monoclinic AlAs3Ga5P3 (Pm) (+2.4% biaxial strain parallel to (010)) was studied in PBE0@PBE, where its computed band gap equals 1.9 eV.
monoclinic C2MgN4Pb (C2/m) was studied in HSE06@PBE, where its computed band gap equals 1.6 eV.
Within DFT (PBEsol), orthorhombic ordered Ge0.375Si0.625 (Amm2) (+4.5% equibiaxial strain in (001), other strain components zero) (remark: doubtful: the gap is so narrow that the bands may be crossed or inverted) is found to have a computed band gap of 0.1 eV.
Within GW (G₀W₀@PBE), tausonite (O3SrTi) (+3% biaxial strain parallel to (001)) is found to have a computed band gap of 3.1 eV. In the lab, unstrained O3SrTi (cubic perovskite, Pm-3m) shows a band gap of 3.18 eV.